First-principles data

| formula | symmetry | system | theory | remark | calculated band gap [eV] |
|---|---|---|---|---|---|
| Ba6PtS5(010) slab | C2/m, monoclinic | thickness t = 20.1 Å | rev-vdW-DF2 | - | 1.60 |
| Cs5AuBr4 | I4/mmm | (001) surface, 18.0 Å film | DFT-r2SCAN | - | 3.09 |
| Pt6Ni5Al | C2/m | (100) surface, 6.5 Å film | DFT-PBEsol | - | 0.00 |
| Lu2TiO5(001) slab | Cmcm, orthorhombic | thickness t = 10.3 Å | DFT-HSE06 | - | 4.35 |
| Pt3Ir2Al | Cmmm, orthorhombic | - | DFT-HSE06 | - | 0.00 |
| BiBr3 | P21/c | sheet, 1 layer | optB88-vdW | - | 2.95 |
| TlCdBr3 | Pnma, orthorhombic | - | DFT-PBEsol | - | 2.59 |
| V4NiGa(010) slab | Cmmm, orthorhombic | thickness t = 12.4 Å | HISS+SOC | - | 0.00 |
| KCd2Zn2As3(11-20) slab | R-3m, rhombohedral | thickness t = 10.5 Å | DFT-r2SCAN | - | 0.62 |
| Ti2Pd5 | C2/c | (001) surface, 10.6 Å film | DFT-HSE06 | - | 0.00 |
| TiV2Mo(110) slab | Fm-3m, cubic | thickness t = 4.3 Å | DFT-HSE06 | - | 0.00 |
| FePd4Co2Pt2 | C2/m, monoclinic | - | DFT-r2SCAN | - | 0.00 |
| ScTlGeCl6 | - | (11-20)-oriented film, slab thickness of about 10 Å, surface indexed in the ordered cell | DFT-PBEsol | - | 2.94 |
| ScZr2Rh4Zn(11-20) slab | R-3m, rhombohedral | thickness t = 4.5 Å | DFT-PBEsol | - | 0.00 |
| LaCuIrGe2 | I-4m2, tetragonal | - | BEEF-vdW | - | 0.00 |
| Sc2IrO6(001) slab | P42/mnm, tetragonal | thickness t = 14.0 Å | HSEsol+SOC | - | 0.00 |
| Mg2LaPd2(100) slab | I4/mmm, tetragonal | thickness t = 6.2 Å | DFT-r2SCAN | - | 0.00 |
| Rb2RhCo2S4(110) slab | Fmmm, orthorhombic | thickness t = 9.8 Å | DFT-HSE06 | - | 1.21 |
| lacunar spinel V4GeSe8(001) slab | F-43m, cubic | thickness t = 15.1 Å | PBEsol+DMFT | - | 0.00 |
| YAg2In | - | (110)-oriented film, thickness of about 10 Å, with substitution of the outermost Ag by Cd | HSEsol | - | 0.00 |
| Mn2FeSn(110) slab | F-43m, cubic | thickness t = 4.2 Å | DFT-HSE06 | - | 0.00 |
| Pd3Au3Cu2 | Immm | (100) surface, 5.9 Å film | rev-vdW-DF2 | - | 0.00 |
| LaNi2Zn5 | - | (010)-oriented film, slab thickness of about 7 Å, surface indexed in the ordered cell | DFT-r2SCAN | - | 0.00 |
| Nb3WMo2 | - | (010)-oriented film, approximately 8 Å in thickness, {100}-oriented in the parent tetragonal frame, rhenium in place of the outermost molybdenum | SOGGA | - | 0.00 |
| Pb3SnS4(10-10) slab | R-3m, rhombohedral | thickness t = 6.0 Å | DFT-r2SCAN | - | 0.22 |
| ScZrRuAg | P4mm, tetragonal | - | DFT-HSE06 | - | 0.00 |
| ScSeS | P21 | (100) surface, 11.0 Å film | DFT-HSE06 | doubtful: the cell's symmetry or starting geometry may have kept it from a lower structure | 0.00 |
| Ca2AgCu2 | C2/c | (010) surface, 5.6 Å film | HSEsol | - | 0.00 |
| CaZnP | C2/m | (100) surface, 9.6 Å film | DFT-HSE06 | - | 0.00 |
| Rh2InP(100) slab | Pmmn, orthorhombic | thickness t = 3.5 Å | DFT-r2SCAN | - | 0.00 |
| B3N2As | I-4m2 | (100) surface, 4.2 Å film | LAK | - | 0.00 |
| Mn3Ir2Se8 | C2/m, monoclinic | - | HISS | not the ground state | 0.00 |